Simulation summary

[r2SCAN] As₃PPd₄Sr₂ in P-4m2 (remark: metallic, and in good metals electrons carry most of the heat): K/G = 3.07, longitudinal speed of sound = 4.39 km/s, transverse wave speed c_T = 2.09 km/s, mean sound speed = 2.35 km/s, Debye temperature = 260 K, κ_L,min = 0.66 W/m-K